Q: What does rev-vdW-DF2 give for SiHCl2* on Si-terminated tetragonal WSi2(112) with O* preadsorbed at 12.9 nm⁻² (1.24 nm² cell) (remark: the surface itself rearranges; may include a further rebuilding of the surface)?
A: The shortest Si_ads–Si_surf distance is 2.38 Å, the nearest surface Si distance from adsorbate Cl is 2.44 Å, the max. Cl-Si bond length (adsorbate) is 2.19 Å and the Si–H bond length in the adsorbate is 1.49 Å.

Q: What does rev-vdW-DF2 give for SiHI2 on the Si-terminated (112) surface of tetragonal MoSi2 bearing 9.7 CO species per nm² (1.24 nm² cell) (remark: the surface itself rearranges; the layer rearranges into a lower form than its reference; an adsorbed state may be short-lived; the layer has a lower arrangement that the search missed; may include a further rebuilding of the surface)?
A: The shortest Si_ads–Si_surf distance is 2.44 Å, the I–Si bond length in the adsorbate is 2.46 Å and the Si–H bond length in the adsorbate is 1.49 Å.